crystal, symmetry, theory, remark, energy of formation [eV per atom]
LaInSeS, Pm, r2SCAN, -, -1.62
Li2CdSnTe2Se2, Fmm2, AM05, doubtful: it includes the strain energy of another functional's geometry, -0.62
Zr4SbC2As, P-6m2, r2SCAN+SOC, -, -1.06
Ag4Se3S, Pm, PET-OMat-S (machine-learned potential), -, -0.02
ordered Sc2Si0.5Ge0.5S, I-4m2, PET-OMat-S (machine-learned potential), -, -1.32
Ta2Sn, I4/mmm, LDA, -, -0.04
Pb7CdTe8, Pmmm, HSE06, -, -0.45
AgPdSn, Amm2, r2SCAN, -, -0.18
TaNi2Si3, P-4m2, HSE06, -, -0.33
CaPdAuP2, I-4m2, LDA, -, -0.70
TeSeO4, C222_1, r2SCAN+D3(BJ)-ATM, doubtful: it includes the strain energy of another functional's geometry, -0.87
CdHg3SSe2Te, Cm, r2SCAN, -, -0.35
PdIn4Sb, C2/m, HSE06, doubtful: it includes the strain energy of another functional's geometry, -0.10
ordered YGa0.5Al0.5N2, P3m1, PBEsol, -, -1.15
Ti4AuAsO2, P-6m2, HSE06, doubtful: it includes the strain energy of another functional's geometry, -1.48
LiH4WNS4, I-4, PET-MAD-S 1.6+D3(BJ) (machine-learned potential), -, -0.65
Sc2Ni2Pb, Immm, r2SCAN+rVV10, -, -0.44
AgInSn, Ima2, optPBE-vdW, -, 0.01
SnHfV2S8, P2/m, BEEF-vdW, doubtful: it includes the strain energy of another functional's geometry, -0.87
In2Al5As5Bi2, R3m, r2SCAN, -, -0.35
RbAgMgCl4, I4mm, rSCAN, -, -1.63
Y2RuCoZn, Imm2, r2SCAN+rVV10, -, -0.26
Ti2V2CN3, Imm2, r2SCAN, -, -1.38
ordered Mg0.2Cd0.4Hg0.4S, R3m, BEEF-vdW, -, -0.60